Crystal  Symmetry  System  Theory  Remark  IE (semilocal DFT) [eV]  CBM depth below vacuum (semi-local functional) [eV]
HgO7Zn6 (41-50)  R3, #146  -  r2SCAN+rVV10  -  6.02  5.63
B2ClF11Hg3 (01-12)  R-3, #148  -  r2SCAN+rVV10  about 0.6 eV more on a face of like energy  8.73  6.00
O9Ta2Zn4 (0001)  P-3c1, #165  against: CdTe  r2SCAN+rVV10  -  6.24  2.74
La2GaN3  C2/c  (010) surface  r2SCAN+rVV10  about 1.5 eV more on a face of like energy  2.51  0.44
Lu2Sc2C3  I213  (100) surface, atoms: as cut  r2SCAN+rVV10  -  3.84  3.19
Ni2V2O7  P-3  (0001) surface  r2SCAN+rVV10  -  8.79  7.63
KLaTe2 (10-14)  R-3m, #166  -  r2SCAN+rVV10  about 0.5 eV less on a face of like energy  4.93  3.02
FeNiSb2TiZr (102)  I212121, #24  against: water  r2SCAN+rVV10  -  4.32  3.64
Ba6BiAl(BO3)6  R-3  (3-2-12) surface, against: Si  r2SCAN+rVV10  about 0.6 eV less on a face of like energy  5.45  0.95
α-gallium oxyhydroxide (010)  -  -  r2SCAN+rVV10  -  7.92  3.44
Al2Li8S16SbVZn4 (11-1)  P2, #3  -  r2SCAN+rVV10  from the mean of two faces 0.6 eV apart  6.12  4.58
Li6S2Te (101)  Immm, #71  -  r²SCAN  -  4.29  1.39
Nb3O20V5 (100)  P4, #75  -  r2SCAN+rVV10  from the mean of two faces 0.4 eV apart; a learned potential puts a cut that couldn't be used 0.43 J/m² lower  8.34  6.52
Ba2Br2PRb (10-10)  P63/mmc, #194  -  r²SCAN  -  2.43  0.69
AlCl4IK2 (110)  Pbcm, #57  -  r2SCAN+rVV10  about 0.8 eV more on a face of like energy  5.16  1.41
AlGeO6Sb (110)  P42nm, #102  -  r2SCAN+rVV10  -  8.31  5.49